- wurtzite Zn₀.₆₇Mg₀.₃₃O(0001) thin-film capacitor with its top and bottom Ir(111) electrodes shorted together, monodomain ferroelectric 8 cation layers thick, fcc Ir strained to be commensurate with it, less abundant cation ordered into zigzag chains, sharp interfaces: r2SCAN+rVV10 (remark: not checked against measurements) out-of-plane strain at the film center relative to bulk with the same in-plane lattice parameters 0.2 %, bulk value of the average out-of-plane cation–anion polar shift 0.61 Å
- shorted ferroelectric capacitor with P4mm BaTiO₃(001) meeting the terminal Ni plane of NiAl(001) at both interfaces, 16 cation planes thick, ending in TiO2 below and BaO above, CsCl-type NiAl strained to fit the film, abrupt single-domain model, polarized toward the top interface, reached by spontaneous reversal from the opposite polarity: r2SCAN+rVV10 (remark: not checked against measurements) out-of-plane strain at the film center relative to bulk with the same in-plane lattice parameters 0.0 %, bulk value of the average out-of-plane cation–anion polar shift 0.14 Å
- shorted ferroelectric capacitor with P4mm KNbO₃(001) meeting the terminal Co plane of CoAl(001) at both interfaces, monodomain ferroelectric of 17 cation planes with NbO₂ terminations, CsCl-type CoAl epitaxially strained to it, atomically sharp interfaces: r2SCAN+rVV10 (remark: not checked against measurements) out-of-plane strain at the film center relative to bulk with the same in-plane lattice parameters -1.1 %, bulk value of the average out-of-plane cation–anion polar shift 0.14 Å
- hexagonal wurtzite GaN(0001) slab between the Zr-terminated (111) surfaces of two ZrN electrodes shorted together, 8 cation layers thick, rock-salt ZrN strained to match the film, abrupt interfaces, single domain: r2SCAN+rVV10 (remark: not checked against measurements) out-of-plane strain at the film center relative to bulk with the same in-plane lattice parameters 0.1 %, bulk value of the average out-of-plane cation–anion polar shift 0.64 Å